Within GFN1-xTB (tight binding), Ge1 Pd8 (I4/mmm) (remark: doubtful: it relaxed to a cell whose proportions differ from the given one's by over 8%) is found to have a B0 of 137 GPa.